Computed values

With ωB97M-V//r²SCAN+rVV10, we obtain for the reaction ZnH* + F* + SiH4(g) → ZnH2* + SiH3F(g) at a top Zn atom (originally bonded to 4 F and 1 O) on fluorinated w-ZnO(101̄0) (11.9 F/nm²) (surface unit cell of 1.34 nm²) (remark: not checked against measurements; a state may be metastable; the surface is metastable, as it has a lower form) a ΔE_rxn for the ligand-uptake step of -0.43 eV.
With HSE06-D3(BJ)//r²SCAN+rVV10, we obtain for the reaction Hf(acac)2* + Cl* + Hacac(g) → Hf(acac)3* + HCl(g) at a top Hf atom (originally bonded to 4 O and 3 Cl) on chlorinated m-HfO₂(1̄11), Cl areal density 9.2 × 10¹⁴ cm⁻² (surface unit cell of 1.31 nm²) (remark: not checked against measurements; a state may be metastable; crowded by its periodic images; includes the strain of a crowded layer; may include a rearrangement of the surface) a ΔE_rxn for the ligand-uptake step of 0.22 eV.
Calculations on the reaction Al* + F* + HBr(g) → AlBr* + HF(g) at a top Al atom (originally bonded to 5 F) on five-coordinate site of α-AlF₃(011̄2) (surface unit cell of 1.92 nm²) with r²SCAN+rVV10 (remark: not checked against measurements; a state may be metastable) yield a ΔE_rxn for the ligand-uptake step of 1.05 eV.
Calculations on the reaction Hf* + F* + HCOOH(g) → Hf(HCOO)* + HF(g) at the added Hf atom (originally bonded to 6 F) on HfF₄(100) with one added HfF₄ unit (surface unit cell of 1.52 nm²) with ωB97M-V//r²SCAN+rVV10 (remark: not checked against measurements) yield a ΔE_rxn for the ligand-uptake step of -0.59 eV.
With RPBE//r²SCAN+rVV10, we obtain for the reaction Hf(HCOO)* + F* + HCOOH(g) → Hf(HCOO)2* + HF(g) at a top Hf atom (originally bonded to 6 F) on (100) HfF₄ (surface unit cell of 1.52 nm²) (remark: not checked against measurements) a ΔE_rxn for the ligand-uptake step of 0.32 eV.
With RPBE//r²SCAN+rVV10, we obtain for the reaction Ni(SMe2)* + SMe2(g) → Ni(SMe2)2* at a top Ni atom (originally bonded to 5 Cl) on (101̄4) NiCl₂ (surface unit cell of 1.44 nm²) (remark: not checked against measurements) a ΔE_rxn for the ligand-uptake step of 0.24 eV.
With RPBE//r²SCAN+rVV10, we obtain for the reaction Al(CH3COO)* + CH3COOH(g) → Al(CH3COO)2* + H* (on O) at a top Al atom (originally bonded to 3 O) on clean a-Al₂O₃ (surface unit cell of 1.11 nm²) (remark: not checked against measurements; one patch of a glass that a learned potential made) a ΔE_rxn for the ligand-uptake step of -1.98 eV.
With ωB97M-V//r²SCAN+rVV10, we obtain for the reaction Zr* + F* + Sn(acac)2(g) → Zr(acac)* + SnF(acac)(g) at the added Zr atom (originally bonded to 6 F) on β-phase ZrF₄(100) with a single added ZrF₄ unit (surface unit cell of 1.54 nm²) (remark: not checked against measurements) a ΔE_rxn for the ligand-uptake step of -1.08 eV.
With rev-vdW-DF2//r²SCAN+rVV10, we obtain for the reaction Co* + TMEDA(g) → Co(TMEDA)* (TMEDA = tetramethylethylenediamine) at a top Co atom (originally bonded to 5 Cl) on (101̄4) CoCl₂ (surface unit cell of 1.49 nm²) (remark: not checked against measurements) a ΔE_rxn for the ligand-uptake step of -1.42 eV.
With HSE06-D3(BJ)//r²SCAN+rVV10, we obtain for the reaction Al* + F* + HCl(g) → AlCl* + HF(g) at a top Al atom (originally bonded to 4 F and 2 O) on amorphous AlOF (in a rebuilt form of the surface, 1.39 nm² cell) (remark: not checked against measurements; one site of one small amorphous model) a ΔE_rxn for the ligand-uptake step of 0.11 eV.